DFT results

4H-silicon carbide, Si-on-C antisite adjacent to an interstitial F atom, on the hexagonal site of C, net spin 0 μB at charge +1 and 1 μB at charge 0, in a metastable form at charge +1 by HSE06 (remark: one charge is never the lowest (negative U); one vibration describes it poorly; from an extrapolated curve; such values missed their lab check) -> mean number of phonons emitted (Huang–Rhys factor) on relaxing in charge state 0 from the charge +1 geometry 50
quartz (silicon dioxide) [P3_221, trigonal], As on the Si site adjacent to Zr on the Si site, net spin 0 μB at charge +1 and 1 μB at charge 0 by DD-r2SCAN (remark: one charge is never the lowest (negative U); one vibration describes it poorly; such values missed their lab check) -> mean number of phonons emitted (Huang–Rhys factor) on relaxing in charge state +1 from the charge 0 geometry 130, effective vibrational energy ħΩ of the charge +1 state along the +1/0 configuration coordinate 24 meV, mean number of phonons emitted (Huang–Rhys factor) on relaxing in charge state 0 from the charge +1 geometry 110, effective vibrational energy ħΩ of the charge 0 state along the +1/0 configuration coordinate 27 meV, full width at half maximum of the emission band at 0 K for hole capture at charge 0 0.68 eV
wurtzite gallium(III) nitride [P6_3mc, hexagonal], Ca on the Ga site adjacent to P on the N site, net spin 0 μB at charge +3 and 1 μB at charge +2, in a metastable form at charge +2 by HISS (remark: it has rearranged away from the named sites; one charge is never the lowest (negative U); the same atoms are lower as another defect; a lower electronic state was found; one vibration describes it poorly; such values missed their lab check) -> mean number of phonons emitted (Huang–Rhys factor) on relaxing in charge state +3 from the charge +2 geometry 46, effective vibrational energy ħΩ of the charge +3 state along the +3/+2 configuration coordinate 43 meV, mean number of phonons emitted (Huang–Rhys factor) on relaxing in charge state +2 from the charge +3 geometry 59, effective vibrational energy ħΩ of the charge +2 state along the +3/+2 configuration coordinate 38 meV
monoclinic HfO2 [P21/c], vacancy of O next to interstitial H, on the O site with 4 Hf neighbours at a mean 2.20 Å, net spin 1 μB at charge 0 and 0 μB at charge -1, in a metastable form at charge 0 by r2SCAN (remark: one charge is never the lowest (negative U); one vibration describes it poorly; such values missed their lab check) -> mean number of phonons emitted (Huang–Rhys factor) on relaxing in charge state 0 from the charge -1 geometry 31, effective vibrational energy ħΩ of the charge 0 state along the 0/-1 configuration coordinate 47 meV, effective vibrational energy ħΩ of the charge -1 state along the 0/-1 configuration coordinate 40 meV
beta-gallia [C2/m, monoclinic], P on the O site, on the O site with 3 Ga neighbours at a mean 1.91 Å, net spin 0 μB at charge +1 and 1 μB at charge 0, in a metastable form at charge +1 by HISS (remark: a lower electronic state was found; one charge is never the lowest (negative U); one vibration describes it poorly; such values missed their lab check) -> mean number of phonons emitted (Huang–Rhys factor) on relaxing in charge state +1 from the charge 0 geometry 42, effective vibrational energy ħΩ of the charge +1 state along the +1/0 configuration coordinate 59 meV, effective vibrational energy ħΩ of the charge 0 state along the +1/0 configuration coordinate 44 meV